* MnFe2TiO6 in R3, rhombohedral: r²SCAN+U with independent particles and r²SCAN+U's gap, at long wavelengths long-wave birefringence by independent particles 0.109, long-wave refractive index by independent particles 2.65
* Sc3P2S in P6_3/mmc, hexagonal: r2SCAN volume 18.6 Å³ per atom
* imiterite (Ag2HgS2) in P2_1/c, monoclinic: r2SCAN magnetic moment 0.00 μB per atom
* V2Ga5 in P4/mbm: r2SCAN largest atomic moment 1.74 μB, magnetisation 0.00 T, size of the spin polarisation at Fermi level 0.00 %, lead of parallel spins over the best other order -125 meV per magnetic atom